Relaxed structures from a DFT study of Ca on Mg's site in MgZn3Se4 (P-43m)

They can include metastable forms and reference structures, such as a clean host or a free molecule. Learned potentials proposed many of the starting structures, and made any amorphous part.

A periodic cell (CaMg5Se24Zn18), relaxed in r2SCAN with forces of up to 0.12 eV/Å left:
48
Lattice="-5.7376 -5.7376 5.7376 -5.7376 5.7376 5.7376 -5.7376 0 -11.4751" pbc="T T T"
Se -10.019 -1.471 -7.184
Se -7.177 1.45 -7.235
Mg -5.718 0 -5.762
Zn -8.555 -2.824 -5.73
Zn -8.563 2.822 -5.747
Se -7.164 -1.437 -4.26
Se -10 1.47 -4.268
Se -9.869 -4.129 -4.131
Zn -8.6 -0.002 -2.876
Zn -2.908 -0.004 -2.92
Zn -5.739 2.863 -2.878
Zn -11.467 -2.806 -2.832
Zn -11.478 2.817 -2.826
Se -4.261 -1.474 -1.48
Se -7.208 1.477 -1.481
Se -9.998 4.255 -1.473
Se -7.184 -4.252 -1.442
Se -9.997 -1.422 -1.438
Se -12.955 1.438 -1.438
Zn -8.601 -2.853 -0.005
Mg -11.479 0.004 0.038
Mg -5.733 0.007 -0.041
Zn -8.605 2.861 -0.003
Se -10.022 -4.251 1.433
Se -7.21 -1.424 1.434
Se -4.253 1.439 1.433
Se -12.953 -1.476 1.476
Se -10.001 1.475 1.473
Se -7.213 4.255 1.468
Zn -5.739 -2.811 2.825
Zn -5.73 2.821 2.821
Zn -14.305 -0.002 2.914
Zn -8.607 -0.001 2.868
Zn -2.893 -0.017 2.89
Zn -11.469 2.863 2.87
Se -7.339 -4.132 4.123
Se -4.158 4.136 4.155
Se -10.045 -1.435 4.252
Se -7.208 1.471 4.261
Ca -5.741 -5.711 5.74
Zn -8.655 -2.825 5.72
Mg -5.737 0.016 5.735
Zn -8.65 2.824 5.736
Mg -11.492 -0.001 5.756
Se -7.192 -1.471 7.177
Se -10.031 1.448 7.226
Se -7.318 4.129 7.319
Zn -8.58 -0.016 8.578

A periodic cell (CaMg5Se24Zn18, charge +2), relaxed in r2SCAN with forces of up to 0.16 eV/Å left:
48
Lattice="-5.7376 -5.7376 5.7376 -5.7376 5.7376 5.7376 -5.7376 0 -11.4751" pbc="T T T"
Se -7.471 -1.712 -9.717
Se -7.287 1.447 -7.217
Se -10.099 -1.551 -7.089
Zn -8.408 -2.901 -5.932
Mg -5.752 -0.031 -5.796
Mg -11.478 0.005 -5.665
Zn -8.384 2.855 -5.537
Se -7.217 -1.509 -4.324
Se -9.949 1.498 -4.314
Zn -8.564 0.01 -2.943
Zn -2.974 0.003 -2.917
Zn -14.229 0.278 -2.858
Zn -11.297 2.934 -2.908
Zn -5.606 2.742 -2.774
Zn -11.845 -2.526 -2.536
Se -9.949 -1.513 -1.557
Se -7.219 -4.229 -1.53
Se -4.264 -1.476 -1.467
Se -7.21 1.444 -1.48
Se -12.642 1.496 -1.516
Se -9.921 4.344 -1.522
Se -15.288 -0.887 -0.863
Ca -0.621 -0.058 -0.05
Zn -8.619 2.872 -0.059
Zn -8.616 -2.905 0
Mg -11.303 -0.019 0.017
Mg -5.743 -0.011 -0.034
Se -15.317 0.851 0.871
Se -10.042 -4.311 1.39
Se -7.256 -1.417 1.41
Se -12.637 -1.556 1.531
Se -9.95 1.514 1.481
Se -4.298 1.467 1.513
Se -7.253 4.296 1.461
Zn -6.149 2.529 2.573
Zn -5.794 -2.772 2.815
Zn -14.082 -0.159 2.849
Zn -11.459 2.882 2.834
Zn -8.643 -0.028 2.875
Zn -3.05 -0.068 2.989
Se -7.5 -3.991 4.05
Se -10.07 -1.407 4.297
Se -7.265 1.441 4.357
Mg -11.55 0.034 5.719
Zn -8.745 -2.777 5.758
Zn -8.749 2.812 5.791
Se -7.33 -1.403 7.246
Se -10.125 1.441 7.268

A periodic cell (CaMg5Se24Zn18, charge -2), relaxed in r2SCAN with forces of up to 0.14 eV/Å left:
48
Lattice="-5.7376 -5.7376 5.7376 -5.7376 5.7376 5.7376 -5.7376 0 -11.4751" pbc="T T T"
Se -7.252 -1.501 -9.951
Se -9.921 -1.174 -7.281
Se -7.119 1.552 -7.234
Zn -9.28 -3.521 -6.362
Mg -11.408 0.088 -5.781
Zn -8.578 2.853 -5.756
Mg -5.833 -0.032 -5.719
Se -12.823 -1.52 -4.388
Se -7.258 -1.491 -4.291
Se -9.964 1.515 -4.244
Se -9.814 -4.173 -3.999
Zn -14.202 -0.058 -2.978
Zn -3.044 -0.011 -2.954
Zn -5.826 -2.788 -2.867
Zn -8.516 -0.003 -2.894
Zn -11.45 2.899 -2.866
Zn -11.363 -2.774 -2.814
Se -4.32 -1.458 -1.455
Se -12.852 1.415 -1.531
Se -7.188 1.508 -1.454
Se -7.189 -4.211 -1.364
Se -9.968 -1.346 -1.401
Se -10.008 4.271 -1.41
Mg -5.792 -0.012 0.04
Zn -8.613 2.859 0.02
Zn -8.575 -2.739 0.073
Mg -11.476 0.052 0.065
Se -10.093 -4.226 1.374
Se -4.269 1.543 1.361
Se -7.145 -1.479 1.546
Se -12.957 -1.443 1.498
Se -10.022 1.525 1.519
Se -7.239 4.286 1.485
Zn -8.557 0.008 2.803
Zn -2.827 0.172 2.808
Zn -5.718 2.844 2.84
Zn -11.463 -2.853 2.862
Zn -14.282 -0.005 3.016
Zn -5.22 -3.429 3.449
Se -7.507 -4.174 4.057
Se -10.063 -1.365 4.224
Se -7.207 1.516 4.25
Zn -8.656 -2.78 5.642
Ca -5.693 -5.522 5.661
Zn -8.6 2.908 5.712
Mg -11.494 0.027 5.779
Se -9.899 1.404 7.123
Se -9.874 -1.566 9.87

A periodic cell (CaMg5Se24Zn18, charge -1, atomic moments summing to 0.6 μB), relaxed in r2SCAN with forces of up to 0.18 eV/Å left:
48
Lattice="-5.7376 -5.7376 5.7376 -5.7376 5.7376 5.7376 -5.7376 0 -11.4751" pbc="T T T"
Se -7.165 1.425 -7.261
Se -9.999 -1.47 -7.207
Mg -5.703 -0.011 -5.789
Zn -8.532 2.816 -5.76
Ca -11.451 -5.697 -5.747
Zn -8.558 -2.829 -5.744
Se -7.158 -1.437 -4.276
Se -9.984 1.439 -4.289
Se -9.86 -4.105 -4.133
Zn -8.597 -0.006 -2.881
Zn -2.893 -0.004 -2.944
Zn -11.468 -2.802 -2.833
Zn -11.459 2.786 -2.847
Se -4.263 -1.474 -1.507
Se -7.198 1.465 -1.493
Se -9.988 4.248 -1.503
Se -7.169 -4.203 -1.412
Se -9.989 -1.416 -1.434
Se -12.954 1.435 -1.434
Mg -5.728 -0.003 -0.055
Zn -8.6 -2.826 0.019
Mg -11.49 -0.008 0.043
Zn -8.613 2.854 -0.032
Se -10.016 -4.265 1.418
Se -4.247 1.429 1.404
Se -7.217 4.246 1.436
Se -12.942 -1.484 1.487
Se -7.194 -1.409 1.454
Se -10 1.467 1.466
Zn -11.461 -2.874 2.848
Zn -5.729 -2.818 2.831
Zn -2.853 -0.034 2.837
Zn -5.737 2.807 2.788
Zn -14.265 0.032 2.911
Zn -8.616 -0.007 2.87
Zn -11.467 2.862 2.853
Se -7.335 -4.135 4.12
Se -4.172 4.114 4.136
Se -7.199 1.436 4.243
Se -10.035 -1.439 4.27
Zn -8.63 -2.817 5.731
Mg -5.727 -0.005 5.727
Zn -8.635 2.811 5.69
Mg -11.489 0.009 5.754
Se -7.196 -1.45 7.189
Se -10.026 1.464 7.212
Se -7.292 4.09 7.269
Zn -8.599 -0.005 8.592

A periodic cell (CaMg5Se24Zn18, charge +1, atomic moments summing to 0.7 μB), relaxed in r2SCAN with forces of up to 0.14 eV/Å left:
48
Lattice="-5.7376 -5.7376 5.7376 -5.7376 5.7376 5.7376 -5.7376 0 -11.4751" pbc="T T T"
Se -7.163 1.437 -7.237
Mg -5.706 -0.016 -5.76
Zn -8.551 -2.828 -5.749
Zn -8.553 2.814 -5.749
Se -7.168 -1.444 -4.261
Se -9.992 1.468 -4.273
Se -9.854 -4.126 -4.128
Zn -8.597 -0.003 -2.881
Zn -2.902 -0.013 -2.926
Zn -5.734 2.858 -2.881
Zn -11.469 -2.811 -2.834
Zn -11.463 2.837 -2.843
Se -7.18 -4.256 -1.457
Se -4.255 -1.479 -1.495
Se -12.937 1.444 -1.452
Se -7.203 1.473 -1.487
Se -9.984 4.251 -1.477
Se -9.985 -1.433 -1.446
Mg -5.731 -0.007 -0.053
Zn -8.595 -2.868 -0.014
Mg -11.468 -0.003 0.028
Zn -8.598 2.854 -0.01
Se -10.018 -4.249 1.432
Se -7.213 -1.435 1.426
Se -4.247 1.427 1.421
Se -12.945 -1.484 1.468
Se -9.996 1.474 1.466
Se -7.212 4.251 1.463
Zn -5.729 -2.819 2.809
Zn -5.732 2.813 2.803
Zn -14.299 -0.022 2.904
Zn -8.602 -0.005 2.859
Zn -2.879 -0.008 2.878
Zn -11.467 2.858 2.859
Se -7.35 -4.119 4.107
Se -4.119 4.116 4.112
Se -10.036 -1.44 4.241
Se -7.205 1.469 4.247
Se -4.273 -1.481 4.273
Zn -8.654 -2.823 5.727
Mg -11.491 -0.012 5.745
Mg -5.725 0.024 5.72
Zn -8.635 2.834 5.723
Se -7.181 -1.477 7.169
Se -10.023 1.449 7.205
Se -7.301 4.145 7.298
Zn -8.561 0.016 8.561
Ca -11.445 0.031 11.435

A periodic cell (CaMg5Se24Zn18, charge +3, atomic moments summing to 0.7 μB), relaxed in r2SCAN with forces of up to 0.11 eV/Å left:
48
Lattice="-5.7376 -5.7376 5.7376 -5.7376 5.7376 5.7376 -5.7376 0 -11.4751" pbc="T T T"
Se -7.461 -1.728 -9.681
Se -7.287 1.46 -7.183
Se -10.077 -1.546 -7.097
Zn -8.454 -2.946 -5.88
Mg -5.758 -0.051 -5.781
Mg -11.463 0.011 -5.66
Zn -8.425 2.879 -5.54
Se -7.228 -1.527 -4.317
Se -9.951 1.495 -4.291
Zn -8.559 0.005 -2.938
Zn -2.978 0.001 -2.94
Zn -14.239 0.262 -2.832
Zn -5.641 2.75 -2.788
Zn -11.293 2.895 -2.848
Zn -11.844 -2.533 -2.533
Se -7.215 -4.248 -1.554
Se -9.941 -1.522 -1.557
Se -4.235 -1.47 -1.458
Se -7.21 1.44 -1.468
Se -12.674 1.475 -1.472
Se -9.922 4.339 -1.507
Se -15.372 -0.897 -0.881
Ca -0.778 -0.132 -0.162
Zn -8.608 2.877 -0.052
Zn -8.601 -2.921 -0.032
Mg -11.289 -0.033 0.027
Mg -5.725 -0.008 -0.033
Se -15.466 0.828 0.857
Se -10.042 -4.29 1.391
Se -7.264 -1.416 1.398
Se -12.671 -1.542 1.529
Se -9.943 1.523 1.485
Se -4.286 1.47 1.512
Se -7.234 4.315 1.467
Zn -6.143 2.536 2.569
Zn -5.745 -2.739 2.79
Zn -14.142 -0.139 2.814
Zn -11.459 2.881 2.838
Zn -8.629 -0.007 2.869
Zn -3.023 -0.027 3.003
Se -7.526 -3.909 3.998
Se -10.057 -1.414 4.266
Se -7.247 1.443 4.356
Mg -11.541 0.035 5.7
Zn -8.748 -2.742 5.8
Zn -8.73 2.796 5.791
Se -7.321 -1.389 7.252
Se -10.115 1.44 7.263

A periodic cell (CaMg11Se48Zn36), relaxed in r2SCAN:
96
Lattice="5.7376 11.4751 5.7376 5.7376 5.7376 -11.4751 -5.7376 11.4751 -5.7376" pbc="T T T"
Ca 0.006 17.22 -17.202
Se 1.471 15.743 -12.948
Mg 0.006 11.482 -11.469
Zn 2.865 14.34 -11.477
Mg 0.003 17.213 -11.477
Zn 2.873 20.093 -11.465
Se 4.266 10.003 -10.004
Se 1.471 12.945 -10.005
Se -1.468 15.744 -10.008
Se 4.27 15.735 -10.01
Se 1.472 18.683 -10.009
Se 4.266 21.496 -10.001
Zn 5.744 8.652 -8.559
Zn 2.864 11.471 -8.609
Zn -0.001 14.339 -8.611
Zn 5.733 14.337 -8.605
Zn 2.872 17.206 -8.617
Zn -0.001 20.076 -8.608
Zn 5.728 20.086 -8.614
Zn 2.858 22.945 -8.602
Zn 5.733 25.779 -8.57
Se 4.267 7.208 -7.207
Se 1.466 10.006 -7.206
Se 7.212 10.044 -7.168
Se -1.471 12.945 -7.207
Se 4.263 12.939 -7.207
Se 1.476 15.734 -7.22
Se 7.211 15.736 -7.21
Se 4.277 18.671 -7.217
Se 1.465 21.473 -7.203
Se 7.18 21.509 -7.222
Se 4.254 24.396 -7.177
Mg 0.02 17.215 -5.765
Zn 2.882 20.075 -5.752
Mg 0.005 5.746 -5.733
Zn 2.862 8.602 -5.737
Mg -0.003 11.476 -5.735
Mg 5.709 11.477 -5.717
Zn 2.866 14.339 -5.739
Zn 8.572 14.302 -5.73
Zn -2.823 14.391 -5.73
Mg 5.744 17.207 -5.739
Zn 8.566 20.122 -5.747
Zn 2.863 25.811 -5.728
Se 1.469 7.208 -4.266
Se -1.473 10.007 -4.265
Se 4.254 9.996 -4.261
Se 1.466 12.945 -4.266
Se 7.172 12.924 -4.251
Se 4.272 15.736 -4.272
Se -1.431 15.782 -4.263
Se 1.486 18.662 -4.302
Se 7.217 18.676 -4.272
Se 4.301 21.465 -4.295
Se -4.145 13.076 -4.145
Se 9.889 15.629 -4.15
Zn 2.866 5.734 -2.873
Zn -0.003 8.602 -2.872
Zn 2.857 11.468 -2.865
Zn 5.723 14.337 -2.855
Zn 0.01 14.355 -2.864
Zn -2.867 17.211 -2.866
Zn 2.873 17.208 -2.88
Zn 0.007 20.041 -2.902
Zn 5.748 20.073 -2.875
Zn 2.91 22.937 -2.909
Zn -2.828 11.486 -2.827
Zn 8.566 17.199 -2.826
Se 1.585 21.369 -1.584
Se 1.471 4.266 -1.472
Se -1.468 7.202 -1.467
Se 4.268 7.202 -1.474
Se 1.464 9.997 -1.468
Se 4.258 12.934 -1.46
Se 1.474 15.759 -1.471
Se -1.468 18.684 -1.467
Se 4.297 18.66 -1.484
Se -1.439 12.962 -1.439
Se 7.179 15.728 -1.436
Mg 0.001 5.732 0.002
Zn 2.869 8.6 -0.005
Mg 0.002 11.463 0.002
Mg 5.736 11.469 0.006
Zn 2.861 14.349 -0.009
Mg 0.003 17.219 0.003
Zn 2.904 20.045 -0.006
Se 1.445 12.955 1.445
Se 4.255 15.772 1.442
Se 1.469 7.203 1.469
Se 4.265 9.998 1.472
Se 7.204 12.939 1.478
Se 1.472 18.689 1.471
Zn 2.834 11.478 2.834
Zn 5.73 14.384 2.828
Zn 2.867 17.212 2.866
Se 4.154 13.063 4.154

A periodic cell (CaMg5Se24Zn18, charge +1, net moment 1 μB), relaxed in HSE06:
48
Lattice="-5.7376 -5.7376 5.7376 -5.7376 5.7376 5.7376 -5.7376 0 -11.4751" pbc="T T T"
Se -7.158 1.431 -7.237
Mg -5.698 -0.014 -5.757
Zn -8.548 -2.822 -5.74
Zn -8.548 2.816 -5.744
Se -7.161 -1.434 -4.265
Se -9.993 1.46 -4.281
Se -9.872 -4.154 -4.156
Zn -14.299 0.025 -2.908
Zn -8.589 0.003 -2.874
Zn -2.903 -0.021 -2.924
Zn -11.449 -2.82 -2.829
Zn -11.456 2.828 -2.84
Se -7.186 -4.252 -1.459
Se -4.255 -1.476 -1.483
Se -7.196 1.48 -1.489
Se -9.987 4.253 -1.48
Se -9.993 -1.422 -1.446
Se -12.937 1.441 -1.442
Mg -5.738 -0.001 -0.058
Zn -8.599 -2.858 -0.015
Mg -11.463 0.002 0.034
Zn -8.6 2.849 -0.012
Se -10.01 -4.25 1.436
Se -7.209 -1.423 1.419
Se -4.252 1.434 1.415
Se -12.942 -1.476 1.461
Se -10.002 1.479 1.466
Se -7.209 4.255 1.454
Zn -5.743 -2.815 2.803
Zn -8.608 0.002 2.849
Zn -5.748 2.818 2.805
Zn -11.468 -2.874 2.856
Zn -14.296 -0.019 2.903
Zn -2.885 0.003 2.874
Zn -11.466 2.862 2.86
Se -7.326 -4.148 4.125
Se -4.12 4.114 4.113
Se -10.036 -1.431 4.244
Se -4.279 -1.484 4.277
Se -7.202 1.459 4.254
Zn -8.651 -2.824 5.714
Mg -11.497 -0.009 5.738
Mg -5.728 0.028 5.724
Zn -8.637 2.828 5.723
Se -7.179 -1.49 7.175
Se -10.032 1.441 7.206
Se -7.3 4.144 7.3
Ca -11.446 0.003 11.436

A periodic cell (CaMg5Se24Zn18), relaxed in HSE06:
48
Lattice="-5.7376 -5.7376 5.7376 -5.7376 5.7376 5.7376 -5.7376 0 -11.4751" pbc="T T T"
Se -10.026 -1.472 -7.183
Se -7.179 1.444 -7.23
Mg -5.716 -0.001 -5.764
Zn -8.562 -2.826 -5.728
Zn -8.57 2.825 -5.747
Se -7.167 -1.43 -4.266
Se -10.003 1.463 -4.273
Se -13.042 4.142 -4.165
Se -9.885 -4.15 -4.149
Zn -5.732 -2.864 -2.866
Zn -14.313 -0.015 -2.894
Zn -8.6 0.005 -2.872
Zn -2.905 0.002 -2.918
Zn -11.464 -2.82 -2.835
Zn -11.474 2.817 -2.831
Se -4.257 -1.471 -1.474
Se -7.198 1.478 -1.479
Se -9.998 4.257 -1.474
Se -7.182 -4.251 -1.438
Se -10.005 -1.421 -1.441
Se -12.951 1.438 -1.435
Zn -8.604 -2.848 -0.004
Mg -11.48 0.004 0.038
Mg -5.731 0.005 -0.042
Zn -8.605 2.859 -0.004
Se -10.027 -4.25 1.431
Se -7.205 -1.421 1.434
Se -4.257 1.44 1.429
Se -12.954 -1.472 1.468
Se -10.01 1.477 1.472
Se -7.213 4.256 1.467
Zn -5.743 -2.821 2.827
Zn -5.734 2.82 2.825
Zn -11.476 -2.864 2.859
Zn -14.304 0.002 2.91
Zn -8.609 0.005 2.865
Zn -2.897 -0.016 2.888
Se -7.322 -4.151 4.141
Se -4.173 4.15 4.164
Se -10.042 -1.43 4.26
Se -7.206 1.464 4.265
Ca -5.741 -5.718 5.74
Zn -8.645 -2.827 5.719
Mg -5.737 0.014 5.735
Zn -8.641 2.823 5.737
Mg -11.495 -0.003 5.758
Se -7.184 -1.472 7.178
Se -10.031 1.442 7.223

A periodic cell (CaMg5Se24Zn18, charge +2), relaxed in HSE06:
48
Lattice="-5.7376 -5.7376 5.7376 -5.7376 5.7376 5.7376 -5.7376 0 -11.4751" pbc="T T T"
Se -7.466 -1.698 -9.723
Se -7.281 1.44 -7.21
Se -10.103 -1.546 -7.087
Zn -8.417 -2.897 -5.926
Mg -5.751 -0.037 -5.795
Mg -11.476 0.004 -5.663
Zn -8.382 2.855 -5.538
Se -7.211 -1.508 -4.325
Se -9.95 1.494 -4.317
Zn -8.564 0.007 -2.943
Zn -2.974 0.006 -2.916
Zn -14.22 0.278 -2.861
Zn -11.3 2.932 -2.904
Zn -5.606 2.746 -2.778
Zn -11.844 -2.525 -2.542
Se -9.946 -1.51 -1.552
Se -7.213 -4.231 -1.531
Se -4.268 -1.474 -1.457
Se -7.209 1.443 -1.478
Se -12.645 1.493 -1.504
Se -9.922 4.347 -1.516
Se -15.282 -0.872 -0.855
Ca -0.622 -0.098 -0.085
Zn -8.613 2.877 -0.055
Zn -8.609 -2.908 -0.002
Mg -11.299 -0.019 0.015
Mg -5.746 -0.008 -0.033
Se -15.338 0.829 0.844
Se -10.042 -4.314 1.385
Se -7.252 -1.414 1.41
Se -12.636 -1.544 1.524
Se -9.948 1.509 1.476
Se -4.302 1.464 1.507
Se -7.247 4.306 1.461
Zn -6.151 2.526 2.578
Zn -5.799 -2.775 2.823
Zn -14.09 -0.15 2.844
Zn -11.454 2.88 2.831
Zn -8.638 -0.022 2.878
Zn -3.051 -0.06 2.989
Se -7.497 -4.001 4.07
Se -10.077 -1.395 4.297
Se -7.262 1.436 4.372
Mg -11.553 0.04 5.719
Zn -8.752 -2.769 5.76
Zn -8.753 2.806 5.8
Se -7.327 -1.396 7.234
Se -10.13 1.433 7.271

A periodic cell (CaMg5Se24Zn18, charge -2), relaxed in HSE06:
48
Lattice="-5.7376 -5.7376 5.7376 -5.7376 5.7376 5.7376 -5.7376 0 -11.4751" pbc="T T T"
Se -7.239 -1.48 -9.964
Se -9.937 -1.177 -7.272
Se -7.113 1.539 -7.236
Zn -9.244 -3.506 -6.336
Mg -11.418 0.093 -5.778
Zn -8.572 2.851 -5.762
Mg -5.838 -0.039 -5.713
Se -7.281 -1.509 -4.314
Se -9.968 1.517 -4.249
Se -9.825 -4.185 -4
Zn -14.217 -0.051 -2.963
Zn -3.038 -0.015 -2.959
Zn -5.828 -2.779 -2.876
Zn -8.515 0 -2.904
Zn -11.453 2.904 -2.869
Zn -11.369 -2.769 -2.82
Se -12.836 1.407 -1.527
Se -7.187 1.508 -1.453
Se -7.179 -4.212 -1.368
Se -4.323 -1.451 -1.449
Se -9.965 -1.346 -1.407
Se -10.017 4.274 -1.404
Mg -5.802 -0.018 0.043
Zn -8.619 2.855 0.023
Zn -8.568 -2.744 0.07
Mg -11.467 0.046 0.068
Se -4.271 1.537 1.349
Se -10.091 -4.229 1.37
Se -12.957 -1.438 1.49
Se -10.031 1.523 1.522
Se -7.23 4.281 1.479
Se -7.136 -1.491 1.552
Zn -8.553 0.006 2.795
Zn -2.834 0.165 2.807
Zn -5.711 2.845 2.84
Zn -11.467 -2.849 2.86
Zn -14.279 -0.007 3.021
Zn -5.202 -3.445 3.458
Se -7.498 -4.176 4.061
Se -10.065 -1.357 4.221
Se -7.213 1.517 4.25
Zn -8.653 -2.768 5.641
Ca -5.695 -5.515 5.665
Zn -8.6 2.915 5.718
Mg -11.495 0.024 5.778
Se -7.089 -1.507 7.091
Se -9.904 1.401 7.118
Se -9.891 -1.55 9.892

A periodic cell (CaMg5Se24Zn18, charge -1, net moment 1 μB), relaxed in HSE06:
48
Lattice="-5.7376 -5.7376 5.7376 -5.7376 5.7376 5.7376 -5.7376 0 -11.4751" pbc="T T T"
Se -7.167 1.413 -7.266
Se -10.008 -1.47 -7.201
Mg -5.703 -0.01 -5.797
Zn -8.529 2.812 -5.767
Ca -11.456 -5.693 -5.733
Zn -8.556 -2.831 -5.742
Mg -11.462 0 -5.748
Se -7.152 -1.427 -4.283
Se -9.988 1.442 -4.29
Se -9.875 -4.115 -4.149
Zn -8.592 0.001 -2.882
Zn -2.891 -0.008 -2.937
Zn -11.469 -2.813 -2.835
Zn -11.462 2.791 -2.847
Se -4.257 -1.47 -1.498
Se -7.188 1.472 -1.487
Se -9.986 4.25 -1.5
Se -7.159 -4.2 -1.407
Se -9.996 -1.41 -1.438
Se -12.953 1.428 -1.436
Mg -5.727 -0.001 -0.055
Zn -8.604 -2.826 0.014
Mg -11.498 -0.011 0.044
Zn -8.617 2.853 -0.03
Se -10.014 -4.275 1.421
Se -7.191 -1.41 1.448
Se -4.256 1.437 1.405
Se -7.21 4.251 1.436
Se -12.947 -1.48 1.487
Se -10.008 1.466 1.462
Zn -11.459 -2.869 2.843
Zn -5.73 -2.821 2.833
Zn -2.857 -0.04 2.832
Zn -5.74 2.813 2.804
Zn -11.468 2.872 2.849
Zn -14.268 0.043 2.912
Zn -8.617 -0.004 2.864
Se -7.316 -4.161 4.13
Se -7.198 1.432 4.244
Se -4.195 4.134 4.157
Se -10.033 -1.439 4.275
Zn -8.624 -2.83 5.724
Zn -8.629 2.807 5.694
Mg -11.487 0.01 5.752
Se -7.192 -1.454 7.174
Se -10.027 1.454 7.214
Se -7.281 4.102 7.252
Zn -8.596 -0.015 8.594

A periodic cell (CaMg5Se24Zn18, charge +3, net moment 1 μB), relaxed in HSE06 with forces of up to 0.12 eV/Å left:
48
Lattice="-5.7376 -5.7376 5.7376 -5.7376 5.7376 5.7376 -5.7376 0 -11.4751" pbc="T T T"
Se -7.25 -1.4 -9.94
Zn -8.67 -0.052 -8.497
Se -10.011 -1.503 -7.09
Se -7.3 1.495 -7.143
Zn -8.484 -2.964 -5.803
Mg -5.764 -0.014 -5.758
Mg -11.414 0.035 -5.658
Zn -8.427 2.928 -5.496
Se -9.897 -4.849 -4.907
Se -7.215 -1.498 -4.287
Se -9.957 1.54 -4.255
Zn -3.122 0.042 -2.966
Zn -8.561 0.037 -2.922
Zn -11.349 3.034 -2.919
Zn -14.204 0.241 -2.751
Zn -5.689 2.857 -2.745
Zn -11.81 -2.561 -2.535
Se -7.21 -4.24 -1.521
Se -9.937 -1.49 -1.53
Se -12.676 1.589 -1.496
Se -9.925 4.405 -1.5
Se -4.206 -1.53 -1.432
Se -7.189 1.456 -1.431
Se -15.393 -0.835 -0.812
Zn -8.641 2.905 -0.073
Zn -8.561 -2.86 -0.022
Mg -5.735 -0.074 -0.048
Mg -11.318 0.035 -0.018
Se -10.056 -4.188 1.418
Se -12.681 -1.435 1.54
Se -7.224 -1.448 1.505
Se -4.266 1.383 1.463
Se -9.926 1.515 1.484
Se -7.219 4.325 1.53
Zn -6.208 2.309 2.383
Zn -14.225 -0.012 2.753
Zn -11.46 2.86 2.828
Zn -5.727 -2.773 2.922
Zn -8.64 0.011 2.906
Se -7.393 -4.088 4.234
Se -9.992 -1.429 4.339
Se -7.239 1.519 4.409
Ca -6.713 4.561 4.554
Mg -11.519 0.037 5.704
Zn -8.712 -2.761 5.889
Zn -8.765 2.837 6.075
Se -7.28 -1.361 7.273
Se -10.137 1.392 7.359

A periodic cell (CaMg5Se24Zn18, charge +3, net moment 1 μB), relaxed in DD-RSH-CAM with forces of up to 0.13 eV/Å left:
48
Lattice="-5.7376 -5.7376 5.7376 -5.7376 5.7376 5.7376 -5.7376 0 -11.4751" pbc="T T T"
Se -7.233 -1.395 -9.96
Zn -8.659 -0.056 -8.494
Se -10.02 -1.496 -7.076
Se -7.298 1.494 -7.136
Zn -8.493 -2.972 -5.789
Mg -5.775 -0.004 -5.757
Mg -11.407 0.036 -5.658
Zn -8.449 2.943 -5.503
Se -9.95 -4.841 -4.9
Se -7.198 -1.495 -4.288
Se -9.965 1.534 -4.258
Se -12.994 -1.349 -4.211
Zn -3.153 -0.017 -3.029
Zn -8.555 0.036 -2.922
Zn -11.358 3.021 -2.907
Zn -5.697 2.863 -2.754
Zn -14.205 0.223 -2.738
Zn -11.787 -2.581 -2.55
Se -7.208 -4.247 -1.514
Se -9.933 -1.481 -1.526
Se -12.674 1.568 -1.469
Se -9.943 4.419 -1.49
Se -4.186 -1.537 -1.416
Se -7.181 1.458 -1.424
Se -15.445 -0.818 -0.797
Mg -5.713 -0.068 -0.069
Zn -8.644 2.916 -0.077
Zn -8.544 -2.843 -0.019
Mg -11.303 0.031 -0.012
Se -10.06 -4.183 1.403
Se -12.689 -1.415 1.524
Se -7.195 -1.419 1.493
Se -4.27 1.369 1.462
Se -9.918 1.513 1.479
Se -7.19 4.324 1.517
Zn -6.209 2.295 2.392
Zn -14.25 -0.008 2.747
Zn -11.453 2.856 2.837
Zn -5.719 -2.762 2.913
Zn -8.626 0.011 2.916
Se -7.414 -4.078 4.206
Se -9.993 -1.431 4.344
Se -7.225 1.513 4.422
Ca -6.735 4.588 4.557
Mg -11.515 0.045 5.696
Zn -8.706 -2.754 5.908
Zn -8.753 2.81 6.099
Se -10.146 1.365 7.363

A periodic cell (CaMg5Se24Zn18, charge +2), relaxed in DD-RSH-CAM with forces of up to 0.11 eV/Å left:
48
Lattice="-5.7376 -5.7376 5.7376 -5.7376 5.7376 5.7376 -5.7376 0 -11.4751" pbc="T T T"
Se -7.471 -1.705 -9.718
Se -7.27 1.427 -7.217
Se -10.117 -1.545 -7.07
Zn -8.418 -2.9 -5.925
Mg -5.754 -0.038 -5.798
Mg -11.478 0.003 -5.659
Zn -8.381 2.849 -5.545
Se -4.317 1.421 -4.369
Se -7.203 -1.501 -4.332
Se -9.956 1.485 -4.326
Zn -8.561 0.009 -2.942
Zn -2.981 0.01 -2.927
Zn -14.218 0.277 -2.863
Zn -11.299 2.929 -2.902
Zn -5.603 2.749 -2.778
Zn -11.823 -2.543 -2.559
Se -7.207 -4.23 -1.525
Se -9.943 -1.501 -1.546
Se -7.203 1.443 -1.471
Se -12.634 1.479 -1.491
Se -9.928 4.359 -1.511
Se -4.267 -1.466 -1.446
Se -15.303 -0.872 -0.854
Ca -0.646 -0.111 -0.092
Zn -8.611 2.886 -0.053
Zn -8.605 -2.904 0
Mg -11.288 -0.019 0.019
Mg -5.745 -0.006 -0.036
Se -15.365 0.819 0.834
Se -7.244 -1.4 1.405
Se -12.63 -1.536 1.51
Se -9.946 1.508 1.474
Se -4.299 1.451 1.496
Se -7.233 4.316 1.463
Zn -6.131 2.535 2.588
Zn -5.801 -2.772 2.823
Zn -14.091 -0.144 2.84
Zn -11.448 2.885 2.833
Zn -8.632 -0.016 2.887
Zn -3.058 -0.064 2.998
Se -7.504 -4 4.069
Se -10.087 -1.38 4.305
Se -7.246 1.438 4.385
Mg -11.56 0.043 5.719
Zn -8.756 -2.762 5.762
Zn -8.762 2.793 5.805
Se -7.316 -1.396 7.226
Se -10.146 1.417 7.272
